DFT results

clean W(110) surface, reaction MoCl5 → MoCl4* + Cl* at a full inhibitor layer of trimethylamine (bound by NMe3 → C3H8N* + ½ H2; 3.4 per nm²), less one molecule per cell,, in-plane cell area 1.48 nm²; r2SCAN+rVV10 (remark: an unconfirmed saddle); reacting Mo-Cl distance at the transition state: 3.15 Å; reacting Mo-W distance at the transition state: 2.60 Å; reacting Cl-W distance at the transition state: 2.67 Å